Computed values

ordered CsSn0.5Ge0.5I3 (space group Fm-3m) / r2SCAN+rVV10 shifted to the HSE06 gap / direct absorption at 589 nm 29 per μm / efficiency of an ideal solar cell 0.5 μm thick by direct absorption 18.0 %
CuNi2SbO6 (space group P1) / r2SCAN+U / electrons per atom (filled shells, Sb 5p) 1.0 / band centre from the valence band top (filled shells, Sb 5p) -5.30 eV / electrons per atom (filled shells, O 2p) 5.1 / band centre from the valence band top (filled shells, O 2p) -3.35 eV